formula, symmetry, method, enthalpy of formation [eV atom⁻¹]
Lu2ZnS4, Fd-3m, r2SCAN meta-GGA, -1.92